Calculated properties

| Crystal | Space group | Case | Functional | Remark | Result |
|---|---|---|---|---|---|
| (0001)-oriented VCo3 surface | R-3m, No. 166 | 13.9 Å slab | r2SCAN+rVV10 | doubtful | calculated band-gap energy 0.0 eV |
| Co2CuAgAl4 | C222 | - | r2SCAN+rVV10 | - | mean atomic volume 13 A^3/atom |
| (110)-oriented Ir3InAl2 surface | P4/mmm, No. 123 | 4.2 Å slab | r2SCAN+rVV10 | - | DOS within ~0.2 eV of EF 0.749 states/eV per atom |
| NiSnBi | R-3m, No. 166 | - | SevenNet-l3i5 (machine-learned potential) | - | wavenumber of the lowest-lying optical phonon at the Brillouin zone centre (negative if imaginary) 30.60 cm⁻¹ |
| (100)-oriented CaPtCuGa2 surface | P4/nmm, No. 129 | 6.4 Å slab | HSE | doubtful: it includes the strain energy of another functional's geometry | specific surface energy 1.1 J m-2 |
| (010)-oriented Pb5SnTe6 surface | C2/m, No. 12 | 13.6 Å slab | GGA-PBEsol | - | ionisation energy 4.5 eV |
| MoIr2Al | P4/mmm, No. 123 | Ag substitutional on Ir (Ag_Ir), site fraction 1/16 | SG4 | - | DOS within ~0.4 eV of EF 0.409 states/eV per atom |
| Zr3Se4 | - | (001)-cut slab, ~12 Å thick, outermost Se replaced by Te | r²SCAN | - | DOS within ~0.2 eV of EF 0.378 states/eV per atom |
| 4Hc-TaSe2 | P63mc | I substituting for Se (site 2 of 4), 1 in 24 | HSE06+D3(BJ) | - | DOS within ~0.4 eV of EF 0.535 states/eV per atom |
| 14H-lead iodide | P3m1, No. 156 | atomically thin sheet, 3-layer-thick film | r2SCAN+rVV10+SOC | - | electron affinity (EA) 4.4 eV |
| Fe2Ir9Rh | P4/mmm, No. 123 | neutral Rh monovacancy (V_Rh), 48 atoms per supercell | MS0 | doubtful | total spin moment per cell 25.07 μB |
| SrMgC4 | C2/m | - | BEEF-vdW | doubtful: it includes the strain energy of another functional's geometry | mixing energy relative to MgC2 and SrC2 in the C2/m structure 0.272 meV/atom |
| Ag2HgGeSTe3 | Cm, No. 8 | Br substitutional on S (Br_S), site fraction 1/4 | r²SCAN | - | unit-cell edge length a 9.010 Å; b lattice parameter 8.998 Å; unit-cell parameter c 7.502 Å; mean distance between the dopant and its 3 nearest neighbours 2.769 Å; ΔV_atom/V_atom 2.979 % |
| (110)-oriented Ba2Sn3O8 surface | C2/m, No. 12 | 5.7 Å slab | GGA-PBEsol | - | electron affinity (EA) 2.9 eV |
| (11-20)-oriented MgCdZn2Te4 surface | P3m1, No. 156 | 4.4 Å slab | PET-MAD-S 1.6 (machine-learned potential) | - | specific surface energy 0.3 J m-2 |
| Cd2Hg2Zn4Se7S | Pm, No. 6 | - | PET-OMAD-S (machine-learned potential) | - | K0 57 GPa |
| (110)-oriented Y2AuP2O surface | C2/m, No. 12 | 3.8 Å slab | r²SCAN | - | ionisation energy 5.4 eV |
| NaLi3Mn2Br4Cl4 | Pm, No. 6 | - | LDA | - | maximum atom-resolved spin moment 4.288 μB |
| Cd3Hg3S4Te2 | P3m1, No. 156 | neutral S monovacancy (V_S) (site 1 of 4), 48 atoms per supercell | GGA-PBEsol | - | calculated ε(lowest unoccupied) − ε(highest occupied) 0.000 eV |
| Hf4SiP | P4/mcc | (101) surface, 8.1 Å film | r²SCAN | - | work function φ 3.4 eV |
| Ti4SnPN2 | P-6m2 | (11-20) surface, 7.8 Å film | GGA-PBEsol | - | DOS within ~0.2 eV of EF 0.542 states/eV per atom |
| ScZr9In2 | P4/mmm, No. 123 | neutral Zr monovacancy (V_Zr) (site 3 of 4), 24 atoms per supercell | HSE | - | DOS within ~0.4 eV of EF 0.827 states/eV per atom |
| Cd2HgS2Se | Cmc2_1, No. 36 | - | r²SCAN | - | E_form -0.6 eV per atom |
| ScNi8Au3 | R3m | neutral Au vacancy (next to 1 Au, 12 Ni and 3 Sc), 36-atom cell, from the pure elements | r²SCAN | - | defect formation energy 2.1 eV |